First-principles data

With r2SCAN-D4//ωB97X-D3(BJ), we obtain for the gas-phase dissociative electron attachment e⁻ + GeCl2Br2 → GeClBr2⁻ + Cl (remark: not checked against measurements) a thermochemical threshold at 0 K of -0.13 eV.
Calculations on the gas-phase ion-pair formation e⁻ + TiF4(NH3) → TiF4⁻ + NH3⁺ + e⁻ with B2GP-PLYP-D3(BJ)//ωB97X-D3(BJ) (remark: not checked against measurements) yield a thermochemical threshold at 0 K of 9.19 eV.
Calculations on the gas-phase ion-pair formation e⁻ + InF3(thf) → InF2(thf)⁺ + F⁻ + e⁻ (thf: tetrahydrofuran) with PBE0-D3(BJ)//ωB97X-D3(BJ) (remark: not checked against measurements) yield a thermochemical threshold at 0 K of 8.60 eV.
Calculations on the gas-phase ion-pair formation e⁻ + Si(NMe2)2(NEtMe) → Si(NMe2)2⁺ + NEtMe⁻ + e⁻ with ωB97M-V//ωB97X-D3(BJ) (remark: not checked against measurements) yield a thermochemical threshold at 0 K of 8.85 eV.